Relaxed structures from a DFT study of a Ga dangling bond (backed by three N) near the interface of SiO2 on the polar faces of Al0.25Ga0.75N

They can include metastable forms and reference structures, such as a clean host or a free molecule. Learned potentials proposed many of the starting structures, and made any amorphous part.

A reaction's end (Al20Ga59H8N75O74Si33), relaxed in HSE06:
269
Lattice="11.4786 0 0 -0.4415 11.4701 0 0.8757 -0.6175 24.9292" pbc="T T T"
N 2.279 8.838 0.442
N 8.473 7.181 0.489
N 4.599 11.059 0.584
N 9.378 4.158 0.676
N 6.219 4.893 0.738
N 3.274 5.715 0.708
N 0.139 6.444 0.695
N 5.403 7.93 0.679
N 1.01 3.391 0.842
N 10.733 9.562 0.836
N 7.758 10.318 0.838
N 1.854 0.41 0.867
N 10.347 1.137 0.927
N 7.198 1.903 0.864
N 4.108 2.695 0.954
Ga 8.006 5.408 1.243
Ga 10.272 7.712 1.224
Ga 4.072 9.295 1.208
Ga 6.768 0.084 1.341
Ga 3.719 0.846 1.306
Ga 11.13 4.697 1.326
Ga 1.899 7.03 1.254
Ga 7.195 8.51 1.301
Al 1.028 10.062 1.275
Ga 8.985 2.395 1.396
Ga 2.762 3.974 1.416
Al 4.996 6.172 1.365
Al 9.463 10.855 1.422
Al 0.568 1.655 1.453
Ga 5.884 3.171 1.493
N 8.004 5.45 3.228
N 1.944 7.014 3.237
N 10.245 7.721 3.198
N 7.128 8.484 3.244
N 4.077 9.227 3.205
N 1.072 9.983 3.189
N 6.742 0.09 3.289
N 3.696 0.856 3.278
N 0.599 1.647 3.314
N 8.941 2.409 3.336
N 2.778 4.001 3.347
N 11.139 4.692 3.268
N 4.977 6.219 3.262
N 9.414 10.795 3.294
N 5.878 3.208 3.402
Ga 10.751 9.501 3.845
Ga 1.92 0.327 3.864
Ga 10.291 1.127 3.904
Ga 4.09 2.659 3.932
Ga 1.001 3.443 3.93
Ga 9.362 4.213 3.908
Al 6.288 4.978 3.907
Al 3.233 5.751 3.892
Ga 0.136 6.482 3.854
Ga 8.482 7.222 3.875
Al 5.391 7.988 3.851
Al 2.354 8.759 3.863
Ga 7.627 10.275 3.893
Ga 4.542 11.019 3.903
Ga 7.178 1.876 3.952
N 1.901 0.339 5.812
N 10.279 1.118 5.837
N 6.285 4.975 5.8
N 3.199 5.758 5.79
N 0.152 6.453 5.822
N 8.484 7.245 5.823
N 5.376 8.026 5.759
N 2.369 8.741 5.784
N 10.737 9.511 5.792
N 7.582 10.31 5.846
N 7.153 1.842 5.885
N 4.076 2.654 5.87
N 0.961 3.452 5.859
N 9.406 4.219 5.853
N 4.559 11.007 5.867
Ga 0.574 1.631 6.434
Ga 8.943 2.403 6.432
Ga 2.747 3.968 6.443
Al 11.148 4.704 6.435
Al 1.893 6.985 6.395
Ga 10.266 7.734 6.428
Al 4.102 9.251 6.431
Ga 1.022 10.022 6.43
Ga 9.388 10.786 6.408
Al 6.727 0.089 6.457
Ga 3.666 0.846 6.454
Ga 5.858 3.19 6.471
Ga 8.039 5.464 6.492
Ga 4.971 6.249 6.489
Ga 7.136 8.508 6.468
N 6.715 0.11 8.35
N 11.143 4.676 8.317
N 1.892 6.967 8.283
N 4.132 9.224 8.343
N 9.381 10.778 8.34
N 3.632 0.889 8.414
N 0.598 1.59 8.374
N 8.933 2.391 8.35
N 5.822 3.226 8.426
N 2.775 3.93 8.378
N 7.987 5.437 8.441
N 10.229 7.751 8.368
N 7.093 8.482 8.428
N 1.02 10.078 8.403
N 5.016 6.246 8.477
Ga 10.261 1.106 8.933
Al 4.076 2.687 8.924
Ga 0.104 6.474 8.934
Ga 2.346 8.732 8.925
Al 1.898 0.374 8.958
Ga 7.166 1.909 8.999
Ga 0.995 3.403 8.999
Ga 9.374 4.172 8.988
Ga 3.218 5.711 9.041
Ga 10.695 9.523 8.989
Ga 7.606 10.283 8.967
Ga 4.524 11.027 8.987
Al 6.271 4.952 9.116
Ga 8.463 7.23 9.066
Al 5.385 8.005 9.127
N 10.255 1.121 10.837
N 4.045 2.707 10.776
N 0.122 6.493 10.837
N 1.907 0.384 10.905
N 7.22 1.91 10.945
N 0.953 3.325 10.948
N 9.386 4.11 10.906
N 2.314 8.705 10.869
N 7.634 10.295 10.882
N 3.162 5.741 10.994
N 8.468 7.224 11.002
N 10.714 9.562 10.98
N 4.489 11.015 10.977
N 6.268 4.923 11.079
N 5.315 8.076 11.106
Ga 3.711 0.951 11.339
Ga 1.039 10.039 11.296
Al 1.824 6.971 11.43
Ga 6.741 0.117 11.5
Al 0.501 1.559 11.494
Al 8.982 2.369 11.52
Ga 11.149 4.688 11.452
Ga 9.366 10.84 11.491
Ga 5.79 3.076 11.58
Ga 2.717 3.91 11.623
Ga 8.105 5.403 11.642
Ga 10.262 7.724 11.672
Ga 7.177 8.541 11.65
Al 3.928 9.322 11.681
Ga 4.931 6.222 11.766
O 11.721 0.997 13.12
O 5.175 2.088 13.072
O 9.308 2.156 13.213
H 2.745 3.785 13.152
O 11.297 5.138 13.245
O 1.509 6.91 13.202
H 10.367 7.852 13.197
O 3.029 9.582 13.227
O 6.911 -0.11 13.265
O 8.624 5.222 13.374
H 0.807 6.17 13.4
O 7.548 8.918 13.412
O 4.994 6.152 13.616
O 9.097 11.062 13.625
Si 10.309 1.103 13.895
H 2.124 7.083 13.951
Si 7.53 10.413 13.985
Si 9.989 5.205 14.2
Si 5.277 2.275 14.678
Si 3.181 9.24 14.814
O 6.415 3.434 14.906
O 3.302 7.626 14.95
Si 4.263 6.304 15.035
O 3.782 2.639 15.201
O 10.176 3.974 15.218
O 3.122 5.156 15.235
O 10.079 6.524 15.17
O 4.567 9.916 15.193
O 10.661 1.45 15.435
O 7.088 10.531 15.543
O 5.694 0.99 15.551
O 1.202 3.237 15.662
Si 2.752 3.698 15.838
O 1.944 9.584 15.824
Si 5.554 10.933 15.944
Si 11.117 2.928 15.982
O 7.833 5.527 16
Si 7.196 4.016 16.195
O 5.209 6.46 16.367
Si 9 6.649 16.353
O 8.695 8.244 16.592
O 10.953 9.677 16.692
O 8.225 2.937 16.815
Si 1.021 9.424 17.166
O 6.049 4.194 17.328
O 3.009 3.791 17.409
Si 9.516 9.389 17.419
O 5.204 10.673 17.482
O 10.723 3.024 17.559
O 8.613 10.705 17.746
Si 5.7 5.712 17.753
O 9.568 6.171 17.79
O 1.126 7.968 17.926
Si 9.193 2.928 18.126
O 1.497 10.57 18.228
O 7.021 6.25 18.573
Si 3.184 4.627 18.758
O 4.45 5.645 18.757
O 9.955 8.903 18.904
Si 5.517 -0.393 19.031
O 9.055 1.566 18.957
O 1.894 5.577 18.962
Si 8.542 5.755 18.975
Si 8.566 0.042 19.091
O 8.721 4.145 19.102
O 4.566 0.917 19.173
Si 1.451 7.096 19.283
O 7.007 0.044 19.418
Si 1.761 -0.345 19.751
O 3.444 3.459 19.826
O 4.554 9.753 19.835
O 2.15 1.21 19.942
O 2.679 7.855 20.003
Si 3.629 1.883 20.096
Si 10.061 9.828 20.238
O 11.28 10.87 20.196
O 9.009 6.484 20.329
O 11.669 6.883 20.303
O 8.768 10.763 20.373
Si 3.344 9.138 20.728
O 2.239 10.312 20.796
Si 10.285 7.118 21.099
O 10.178 8.708 21.371
O 4.335 1.923 21.54
O 5.767 -0.241 22.112
O 3.656 8.677 22.259
Si 5.233 1.171 22.623
O 10.148 6.464 22.608
O 5.353 4.207 23.217
O 1.566 7.308 23.234
O 6.157 8.635 23.157
O 11.481 4.263 23.285
O 2.753 4.709 23.331
O 6.426 1.947 23.399
O 10.186 1.92 23.375
O 8.773 4.108 23.373
O 7.405 6.262 23.392
O 1.533 0.875 23.504
O 4.678 6.615 23.537
O 8.737 8.334 23.55
Ga 6.005 10.368 23.532
O 8.187 -0.563 23.577
Si 2.695 8.384 23.551
O 10.32 10.356 23.638
Ga 7.012 3.727 23.723
Ga 1.186 5.569 23.672
Si 8.96 6.752 23.679
O 1.995 9.864 23.669
O 4.11 0.659 23.752
Si 10.198 3.463 23.789
Si 4.201 5.082 23.836
Si 6.15 7.235 23.833
Ga 11.265 0.599 23.877
Si 2.699 -0.057 24.039
Si 8.848 9.856 24.001
H 1.913 2.751 24.748
H 11.555 9.045 24.746
H 8.032 1.258 24.77
H 5.082 2.117 24.872

A reaction's end (Al20Ga59H8N75O74Si33), relaxed in HSE06:
269
Lattice="11.4786 0 0 -0.4415 11.4701 0 0.8757 -0.6175 24.9292" pbc="T T T"
N 2.288 8.837 0.445
N 8.48 7.178 0.494
N 4.608 11.06 0.591
N 9.387 4.155 0.687
N 6.226 4.889 0.745
N 3.282 5.713 0.716
N 0.147 6.442 0.704
N 5.41 7.929 0.687
N 1.019 3.389 0.85
N 10.741 9.56 0.844
N 1.866 0.41 0.87
N 10.356 1.133 0.936
N 7.207 1.901 0.874
N 7.767 10.318 0.851
N 4.119 2.69 0.955
Ga 10.28 7.709 1.232
Ga 4.08 9.296 1.213
Ga 3.729 0.844 1.315
Ga 11.14 4.695 1.336
Ga 8.013 5.405 1.251
Ga 1.908 7.029 1.261
Ga 7.204 8.508 1.309
Al 1.038 10.061 1.277
Ga 6.776 0.081 1.353
Ga 8.995 2.391 1.407
Ga 2.773 3.969 1.42
Al 5.005 6.169 1.372
Al 9.472 10.852 1.434
Al 0.577 1.651 1.46
Ga 5.892 3.168 1.502
N 8.016 5.446 3.24
N 1.955 7.008 3.246
N 10.256 7.715 3.208
N 4.091 9.223 3.212
N 1.085 9.979 3.194
N 6.756 0.085 3.302
N 3.71 0.851 3.286
N 0.61 1.64 3.321
N 8.955 2.401 3.349
N 11.152 4.685 3.281
N 4.99 6.214 3.27
N 7.142 8.479 3.256
N 9.428 10.79 3.307
N 5.89 3.203 3.413
N 2.79 3.993 3.352
Ga 1.934 0.322 3.87
Ga 10.307 1.12 3.921
Ga 4.101 2.653 3.945
Ga 1.016 3.434 3.941
Ga 9.373 4.206 3.918
Al 6.299 4.973 3.919
Al 3.246 5.743 3.898
Ga 0.147 6.476 3.865
Ga 8.496 7.217 3.889
Al 5.404 7.982 3.859
Al 2.368 8.754 3.868
Ga 10.766 9.494 3.853
Ga 7.643 10.27 3.907
Ga 4.555 11.015 3.913
Ga 7.19 1.87 3.964
N 1.919 0.331 5.815
N 6.298 4.968 5.815
N 3.215 5.746 5.794
N 0.163 6.443 5.837
N 8.503 7.238 5.845
N 5.393 8.016 5.769
N 2.386 8.733 5.787
N 10.755 9.502 5.803
N 10.299 1.105 5.856
N 7.169 1.835 5.898
N 4.089 2.646 5.884
N 0.979 3.438 5.871
N 9.419 4.207 5.863
N 7.604 10.302 5.864
N 4.577 11.003 5.878
Ga 8.961 2.39 6.445
Al 11.163 4.686 6.439
Al 1.913 6.975 6.394
Ga 10.286 7.733 6.449
Al 4.12 9.244 6.436
Ga 1.042 10.018 6.434
Ga 9.413 10.773 6.431
Al 6.746 0.081 6.469
Ga 3.677 0.838 6.471
Ga 0.598 1.616 6.457
Ga 5.871 3.181 6.483
Ga 2.761 3.962 6.463
Ga 8.054 5.452 6.502
Ga 4.979 6.24 6.506
Ga 7.149 8.5 6.479
N 11.159 4.647 8.32
N 1.913 6.95 8.273
N 4.157 9.217 8.342
N 6.745 0.098 8.362
N 3.647 0.878 8.43
N 0.627 1.564 8.401
N 8.955 2.375 8.364
N 5.838 3.215 8.438
N 2.788 3.925 8.401
N 10.257 7.754 8.409
N 7.109 8.47 8.447
N 1.048 10.071 8.395
N 9.42 10.756 8.373
N 8.002 5.427 8.456
N 5.021 6.236 8.499
Al 4.089 2.676 8.943
Ga 0.142 6.44 8.9
Ga 2.361 8.722 8.92
Al 1.924 0.341 9.015
Ga 10.287 1.094 8.952
Ga 7.185 1.901 9.009
Ga 1.014 3.377 9.023
Ga 9.392 4.156 9.002
Ga 10.768 9.536 9.03
Ga 7.637 10.272 8.981
Ga 4.544 11.022 8.988
Al 6.28 4.942 9.128
Ga 3.217 5.708 9.085
Ga 8.473 7.218 9.058
Al 5.394 7.996 9.137
N 4.06 2.703 10.791
N 0.141 6.442 10.804
N 2.364 8.672 10.814
N 10.281 1.093 10.858
N 9.397 4.088 10.918
N 7.678 10.277 10.899
N 1.942 0.34 10.962
N 7.24 1.902 10.954
N 0.964 3.29 10.971
N 3.14 5.738 11.048
N 8.504 7.218 11.03
N 4.522 11.014 10.971
N 6.279 4.921 11.084
N 5.339 8.07 11.13
N 10.811 9.542 11.09
Ga 3.739 0.947 11.381
Ga 10.326 7.696 11.406
Ga 6.769 0.108 11.493
Al 0.531 1.516 11.528
Al 9.003 2.347 11.533
Ga 11.166 4.651 11.484
Al 1.806 7.001 11.516
Ga 9.409 10.819 11.523
Ga 5.804 3.07 11.588
Al 3.93 9.324 11.626
Ga 1.203 9.986 11.577
Ga 2.721 3.897 11.654
Ga 8.112 5.369 11.655
Ga 7.187 8.541 11.668
Ga 4.922 6.206 11.795
O 11.71 0.925 13.143
O 5.181 2.08 13.079
O 1.309 7.49 13.11
O 2.784 9.768 13.081
O 9.326 2.138 13.226
H 2.732 3.737 13.178
O 11.276 5.174 13.224
O 6.912 -0.13 13.254
H 9.779 8.122 13.345
O 8.616 5.262 13.388
H 10.541 8.033 13.388
O 7.612 8.907 13.427
O 5.006 6.068 13.624
H 0.936 6.768 13.63
O 9.076 11.051 13.719
Si 10.309 1.085 13.935
Si 7.499 10.401 14.021
Si 10.001 5.205 14.191
Si 5.276 2.355 14.676
Si 3.04 9.337 14.681
O 6.427 3.507 14.85
O 3.546 7.832 14.818
Si 4.232 6.389 15
O 4.296 10.291 14.966
O 3.79 2.781 15.164
O 10.163 3.984 15.219
O 3.024 5.305 15.235
O 10.075 6.537 15.159
O 10.683 1.469 15.458
O 6.913 10.468 15.533
O 5.737 1.125 15.611
O 1.194 3.292 15.656
Si 2.73 3.814 15.808
O 1.842 9.541 15.763
Si 5.401 11.011 15.874
Si 11.119 2.958 15.991
O 7.812 5.566 15.98
Si 7.181 4.058 16.166
Si 8.983 6.665 16.335
O 5.16 6.479 16.366
O 8.661 8.259 16.542
O 10.912 9.67 16.665
O 8.212 2.978 16.779
Si 0.976 9.407 17.137
O 6.029 4.216 17.296
O 3.007 3.853 17.378
Si 9.475 9.397 17.381
O 4.994 10.632 17.383
O 10.703 3.049 17.563
Si 5.662 5.728 17.736
O 8.594 10.732 17.666
O 9.539 6.2 17.78
O 1.084 7.959 17.911
Si 9.161 2.952 18.1
O 1.457 10.555 18.201
O 6.989 6.267 18.553
Si 3.16 4.641 18.754
O 4.435 5.645 18.773
Si 5.427 -0.412 18.936
O 8.989 1.58 18.911
O 9.883 8.908 18.871
Si 8.509 0.052 19.006
O 1.86 5.576 18.972
Si 8.506 5.773 18.958
O 4.513 0.918 19.123
O 8.688 4.163 19.082
O 6.938 0.009 19.249
Si 1.414 7.098 19.272
Si 1.711 -0.36 19.726
O 3.393 3.446 19.801
O 4.497 9.763 19.803
O 2.113 1.19 19.934
O 2.65 7.846 19.987
Si 3.591 1.871 20.071
Si 9.988 9.841 20.2
O 11.221 10.87 20.154
O 8.971 6.488 20.32
O 11.629 6.913 20.293
O 8.693 10.78 20.304
Si 3.303 9.134 20.708
O 2.174 10.287 20.778
Si 10.242 7.137 21.085
O 10.099 8.729 21.343
O 4.326 1.904 21.505
O 5.779 -0.242 22.103
O 3.641 8.677 22.236
Si 5.23 1.171 22.6
O 10.131 6.479 22.595
O 5.356 4.214 23.221
O 1.567 7.31 23.242
O 6.145 8.641 23.17
O 11.476 4.276 23.293
O 2.755 4.708 23.341
O 10.194 1.921 23.386
O 6.42 1.952 23.379
O 8.776 4.109 23.386
O 7.401 6.263 23.398
O 1.536 0.874 23.513
O 4.674 6.621 23.546
Si 2.702 8.383 23.546
Ga 6.01 10.378 23.532
O 8.195 -0.561 23.587
O 8.727 8.335 23.569
O 10.326 10.351 23.645
O 4.113 0.662 23.738
Ga 7.013 3.724 23.724
Ga 1.191 5.571 23.679
Si 8.956 6.752 23.683
O 2.006 9.864 23.675
Si 10.202 3.464 23.799
Si 4.203 5.084 23.843
Si 6.149 7.238 23.841
Ga 11.269 0.595 23.885
Si 2.708 -0.056 24.042
Si 8.853 9.857 24.014
H 8.045 1.254 24.78
H 1.92 2.749 24.756
H 11.561 9.042 24.755
H 5.094 2.108 24.872
